Calculated properties

[CCSD(T)//ωB97X-D3(BJ)] gaseous CoF(CO)3, name: tricarbonylfluorocobalt (remark: not checked against measurements; a large triples correction; a ground state's spin is unsure): first adiabatic ionization energy = 8.33 eV
[r2SCAN+rVV10 on rescaled rev-vdW-DF2 geometries] F in place of one Ru atom 2.3 Å below the Ru(10-11) surface (remark: the same calculation in rev-vdW-DF2 missed its lab check on pure metals): ΔE for host + HF(g) → host with F replacing one Ru + ½ H₂(g) + Ru(s) = 4.41 eV, E_segr from a like site at 4.4 Å depth to this site (negative if exothermic) = 0.00 eV
[rev-vdW-DF2] reaction Al(CH3)(Cp)* → Al(Cp)* + CH3* on Al-terminated Ni2Al3(10-11) (remark: this method puts whole depositions too far uphill): reaction energy with each species adsorbed separately = -0.36 eV
[r2SCAN+rVV10] a 2-atom Co cluster on α-cristobalite SiO2(101) with 4.9 Si-H per nm², lowest form found, unreacted with the surface (remark: this method missed its lab check; rests on an intact structure that is metastable against reacting with the surface; the flat form may be barely stable, or a saddle; the reference is hcp Co, though this method puts fcc lower): energy per atom relative to the bulk metal = 3.30 eV
[PBEsol ΔSCF on r2SCAN+rVV10 geometries] bare InAs(110), surface In atom (bonded to 3 As, and to N of the adsorbate; level with the adsorbate-free surface's top heavy atom) beside the adsorbed product of the step SiH3(NiPr2) → SiH3* + NiPr2*, coverage 0.64 per nm² (remark: its lab check passed, but had no case like this; its calibration, in a metal, may not carry over; the product may have lower forms): binding energy Eb of the indium 3d5/2 level with respect to the vacuum level of the surface without adsorbates (calibrated to one measured line) = 448.70 eV
[hybrid DFT (HSE06)] rutile O₂Sn (P4₂/mnm), Fe_Sn, N↑ − N↓ equivalent to 3 μB at q = +1 and 4 μB at q = 0: mass-weighted structural difference ΔQ = (Σ mi ΔR_i²)^½ between charge states +1 and 0 = 1.45 amu^½ Å, maximum atomic displacement between charge states +1 and 0 = 0.14 Å
[PBEsol ΔSCF on r2SCAN geometries] alpha-GaN, Ca_Ga–S_N complex, charge 0, atom: Ca with 4 N at 2.19 to 2.56 Å and 1 S at 2.53 Å, part of the defect (remark: such values missed their lab check, which had only other elements): Ca 2p core-level binding energy shift relative to substitutional Ca on the Ga site in charge state -1 = 0.27 eV
[r2SCAN on HSE06 geometries] HfO₄Zr (Pc), Pt_Hf, polar orthorhombic phase, Hf and Zr in alternate (001) planes, charge -1, spin 1/2, about C1 symmetry, nucleus: Zr with 7 O at 2.03 to 2.28 Å, 3.22 Å from the atom with the most spin (remark: hardly checked against measurements for such a metal; the isotropic part is numerically unsure by about 3 MHz; the isotropic part lacks core polarization; in a test radical the isotropic part was over 25% off the all-electron value): ⁹¹Zr isotropic hyperfine coupling constant = 3.34 MHz
[DFT (r2SCAN)] A-type La₂O₃, Sc_La, N↑ − N↓ equivalent to 1 μB at q = +1 and 0 μB at q = 0 (remark: one charge would lose its carrier to a band; such energies were too low in their lab check): vertical emission energy for radiative capture of an electron by the defect in charge state +1 = 3.58 eV
[r2SCAN with a full core hole] amorphous oxide with a metal composition of In:Ga:Zn = 2:1:3, O atom (neighbours Zn at 1.98 Å (which has 4 O), In at 2.15 Å (5 O), In at 2.20 Å (5 O), In at 2.27 Å (6 O)), pristine, quenched model 5, 1 eV broadening, energies calibrated against the measured ZnO peak (remark: such values missed their lab check; a learned potential made the glass): photon energy at which the O K-edge absorption cross section first reaches 0.25 Mb = 531.76 eV, center of gravity of the O K-edge absorption from 528 to 548 eV = 538.45 eV, energy of the 1st of 3 peaks in the oxygen K-edge X-ray absorption spectrum = 533.4 eV, hν at the 2nd of 3 O K-edge absorption maxima = 538.3 eV, O K-edge absorption peak energy (3rd of 3 peaks) = 543.8 eV
[PBEsol ΔSCF on HSE06 geometries] SiO₂ on Si₀.₇₅Ge₀.₂₅(001) biaxially strained to the Si lattice constant, Si atom (bonded to 3 Si at 2.34 to 2.36 Å and 1 Ge at 2.37 Å; 4.9 Å from the defect's centre; 7.6 Å into the Si0.75Ge0.25 from the interface) at interstitial H (charge +1; 6.8 Å into the Si0.75Ge0.25 from the interface) in a stack (remark: atoms' shifts narrowly missed their lab check; one small model of the interface; the alloy is an ordered stand-in; the frozen core made Si's shifts 12% too large in test molecules): XPS binding-energy shift of Si 2p from the same atom's defect-free value = 0.21 eV, initial-state contribution to the Si 2p core-level shift relative to the same atom without the defect = 0.22 eV, final-state relaxation contribution to the Si 2p BE shift vs. the same atom with no defect = -0.01 eV
[ωB97M-V/C-PCM//B3LYP-D4] Hf–N bond breaking by OH⁻(aq) in the HfF₃-NHHf(OH)₃ cluster model of an oxidized Hf nitride surface, explicit solvation by 3 extra waters, 1 molar etchant, hydrolytic mechanism (remark: this method missed its lab check; the change with temperature is unreliable; the metal has fewer neighbors than in many solids, so may react far more easily than its film; the metal may hold too few waters; ωB97M-V's barriers on metals are below measured ones; forms with a further bridge, which can be much lower, were left out): base-10 logarithm of the per-bond Eyring rate in s⁻¹ at 80 °C and an etchant concentration of 1 mol L⁻¹ = -2.4
[r2SCAN+rVV10] SiBCN (amorphous, 8 at% H, model formula Si₂₈B₂₄N₅₄C₈H₁₀), reaction Si-N + HBr → Si-Br + H-N of one molecule with one Si-N bond, at one 1.66 Å bond picked as typical, with the attacked Si bonded to 3 N and 1 C, and the leaving N to 1 B and 1 Si at an angle of 144° to the bond, before the molecule comes (remark: the glass is a bond-switching model): Bader charge on the attacked Si atom = 3.01 e, net atomic charge of the leaving N from Bader analysis = -2.19 e
[r2SCAN+rVV10] (110) facet of ZnF₂, ligand transfer F* + Zn(CH3)2 → CH3* + ZnF(CH3), which hands CH3 to a top Zn atom (originally bonded to 5 F), surface area of 1.65 nm² per cell: Bader charge on the reacting F atom in the transition state = -0.78 e, Bader charge on the reacting C atom in the transition state = -0.41 e
[HSE06 on r2SCAN geometries] Ge (Fd3̄m), ordered alloy formed by replacing 1 out of every 16 Ge atoms with Pb, Ge₁₅Pb (F4̄3m), uncharged cell, pure shear stress on (111) along [112̄], other stresses zero (remark: on a coarse k-mesh that may miss the band edges): Eg at the highest stress reached in r2SCAN (highest filled to lowest empty state, 0 if the impurity supplies carriers) = 0.00 eV
[r2SCAN+rVV10] adsorbate-free InAs(110), reaction Si (adatom) + In (top layer) → Si (top layer) + In (adatom) (incorporation of an adatom), A = 1.57 nm² per surface cell: Bader charge of the Si adatom = 0.17 e, top-layer Si Bader charge = 0.61 e
[DFT (r2SCAN)] a-In-Zn-O (cation ratio In:Zn = 1:5), 13 non-hydroxyl O atoms (those within 4 Å of the defect) at interstitial H (charge -1; as a hydroxyl; nearest metals Zn at 2.4 Å, Zn at 2.6 Å, Zn at 2.7 Å, Zn at 2.9 Å and Zn at 3.0 Å) (remark: not checked against measurements; a learned potential made the glass; it may ionize in a larger cell; metals trap two of the electrons, and in HSE06 such forms are almost never as stable as charge +1; without the cell's charged background, about 0.2 eV higher per unit of positive charge): mean O 1s binding energy shift in the initial-state approximation, relative to the same atoms without the defect = -0.05 eV
[hybrid DFT (HSE06)] wurtzite AlN, Sb_N, charge +1, spin 1/2, about C3v symmetry, nucleus: Al with 4 N at 1.88 to 1.90 Å, 3.56 Å from the atom with the most spin, mean of 6 alike: quadrupole coupling constant CQ(²⁷Al) = 2.16 MHz, asymmetry of the EFG tensor = 0.82, Voronoi spin population of the atom = 0.000 electrons
[r2SCAN+rVV10] glassy La₂Si₂O₇, reaction Si-O + CH3OH → Si-OCH3 + H-O of one molecule with one Si-O bond, pre-reaction complex at a representative 1.66 Å Si–O bond, attacked Si coordinated by 4 O, leaving O by 2 Si at 118° to that bond (remark: a learned potential made the glass; other bonds change too): distance between the attacked Si and the leaving O = 1.67 Å, Si···O separation of the attacked centre and the guest molecule's O = 2.80 Å, d(O_molecule–H_transferred) = 0.97 Å, interatomic distance between the departing O and the migrating H = 1.84 Å
[hybrid DFT (HSE06)] cubic Y2O3 (Ia-3), Hf on Y's site next to Zr on Y's site, charge +1, spin 1/2, on the Y site with 6 O at a mean 2.28 Å and the Y site with 6 O at a mean 2.28 Å, about C1 symmetry, nucleus: O with 1 Zr at 2.13 Å and 3 Y at 2.26 to 2.33 Å, 2.13 Å from the atom with the most spin: ¹⁷O principal hyperfine coupling constant (smallest in magnitude) = -4.27 MHz, ¹⁷O principal hyperfine coupling constant (middle by magnitude) = -4.94 MHz, largest-magnitude principal value of the ¹⁷O hyperfine tensor = -20.6 MHz, core-polarization contribution to the ¹⁷O isotropic hyperfine coupling constant = 3.10 MHz
[r2SCAN+rVV10] bare TiN(100) surface, O atom (bonded to C, and to Ti of the surface; one of 2 alike) of intact adsorbed RuCpEt(CO)2, θ = 0.86 nm⁻²: O–C bond length = 1.23 Å, length of the O-Ti bond to the substrate = 2.13 Å, z coordinate relative to the highest non-hydrogen atom of the slab without adsorbate = 2.1 Å
[rev-vdW-DF2 with HSE06 band edges] YAG (Al₅O₁₂Y₃), Au_Y, μi = μi(pure element) for every species (remark: not checked against measurements): energy of defect formation with the Fermi level at the gap centre = 10.92 eV, favoured charge state with the Fermi energy at the middle of the band gap = -1 e
[r2SCAN-D4/SMD//B3LYP-D4] the aqueous oxidation of the Ge-Ge bond of GeH2(GeH3)-GeH3 (a cluster model of germanium) by H2O2, 2 further explicit waters, etchant at 1 mol/L, one-step oxidation (remark: this method missed its lab check; another saddle is lower in this method; ωB97M-V's barriers for Ge and SiGe are far above those from measured etch rates): ΔG‡(25 °C, largest rise from reactants or any earlier minimum) = 138.8 kJ/mol, base-10 logarithm of the per-bond Eyring rate in s⁻¹ at 25 °C and an etchant concentration of 1 mol L⁻¹ = -11.5
[DFT (r2SCAN)] TiB2 (P6/mmm), AlB2-type structure, in shear on (0001) along [1-100], other stresses relaxed: Cauchy shear stress at 21% shear strain = 42.3 GPa, Cauchy shear stress at 24.5% shear strain = 45.0 GPa, Cauchy shear stress at 28% shear strain = 46.3 GPa, Cauchy shear stress at 31.5% shear strain = 46.4 GPa, Cauchy shear stress at 35% shear strain = 45.1 GPa